Computed values

the Tb$_3$Cu$_2$Ge$_4$(112) surface [C2/m, no. 12] was studied in r²SCAN, where its surface energy per unit area equals 1.16 J m⁻².
Within r²SCAN, ScCoAl [Cmcm, no. 63] (elements: metals) is found to have a minimum swap energy ΔE$_{swap}$ over pairs of unlike atoms of 0.13 eV.